DFT results

| compound | symmetry | method | remark | highest-frequency Γ mode without LO–TO splitting [cm⁻¹] |
|---|---|---|---|---|
| CuSc2Si2 | P4/mbm | PET-OMAD-S (machine-learned potential) | without LO-TO splitting | 407 |